DFT results

- BaCaSiBi in Pmmm: PET-OMAD-S (machine-learned potential) formation energy per atom -0.42 eV atom⁻¹
- VGaRu2 in P4/mmm: HSE06 formation energy per atom -0.62 eV atom⁻¹
- HgZn$_4$SeTe$_4$ in R3m, #160: AM05 (remark: doubtful: it includes the strain energy of another functional's geometry) formation energy per atom -0.38 eV atom⁻¹
- Ta$_2$MoSi in P4$_2$/mmc, #131: PET-OMAD-S (machine-learned potential) formation energy per atom -0.35 eV atom⁻¹
- TiPtGa in P6$_3$/mmc, #194: optB88-vdW formation energy per atom -0.81 eV atom⁻¹
- GeZr$_2$O$_6$ in Cm, #8: BEEF-vdW formation energy per atom -2.73 eV atom⁻¹
- AgGaSO$_5$ in C2/c, #15: PBEsol formation energy per atom -1.27 eV atom⁻¹
- SrAg$_2$GaS$_4$ in I-42m, #121: r²SCAN formation energy per atom -0.97 eV atom⁻¹
- Ti$_2$TaWC$_4$ in P2/m, #10: optB88-vdW formation energy per atom -0.71 eV atom⁻¹
- Cd$_2$HgSTe$_2$ in I-4m2, #119: r²SCAN formation energy per atom -0.49 eV atom⁻¹
- ordered Sr$_{0.5}$Ca$_{0.5}$O in I4$_1$/amd, #141: PBEsol formation energy per atom -2.92 eV atom⁻¹
- Ti$_4$As$_4$TeSe$_3$ in C2, #5: PBEsol (remark: doubtful: it relaxed to a cell whose proportions differ from the given one's by over 8%) formation energy per atom -0.90 eV atom⁻¹
- V$_2$Pt$_2$S$_6$TeSe in Cm, #8: r²SCAN (remark: doubtful: it includes the strain energy of another functional's geometry) formation energy per atom -0.66 eV atom⁻¹
- V$_6$RhSi in Pm-3, #200: vdW-DF3-opt1 formation energy per atom -0.39 eV atom⁻¹
- LaRu$_2$Al$_2$B in P4/mmm, #123: BEEF-vdW formation energy per atom -0.63 eV atom⁻¹
- Y2PdAg in P4/mmm: HSE06 formation energy per atom -0.68 eV atom⁻¹
- WNi3Zn2 in P4/mmm: r²SCAN formation energy per atom -0.15 eV atom⁻¹
- In$_4$GaP$_3$Sb$_2$ in R3m, #160: PBEsol formation energy per atom -0.08 eV atom⁻¹
- Ga3Al4Sb7 in R3m: LDA (remark: doubtful: it includes the strain energy of another functional's geometry) formation energy per atom -0.17 eV atom⁻¹
- Pb$_3$Ge$_2$S$_2$Se$_3$ in R3m, #160: PBEsol formation energy per atom -0.41 eV atom⁻¹
- ordered In$_{0.25}$Ga$_{0.75}$As in Amm2, #38: MS-B86bl (remark: doubtful: it includes the strain energy of another functional's geometry) formation energy per atom -0.29 eV atom⁻¹
- Au$_2$Al in Cmc2$_1$, #36: PET-OMat-S (machine-learned potential) formation energy per atom -0.33 eV atom⁻¹ [experimental value: Au2Al (γ): formation enthalpy = -104.7 kJ/mol]
- Cd$_2$Hg$_2$ZnS$_5$ in Cm, #8: r²SCAN formation energy per atom -0.61 eV atom⁻¹
- LaCdAsO in P4/nmm, #129: r²SCAN formation energy per atom -2.02 eV atom⁻¹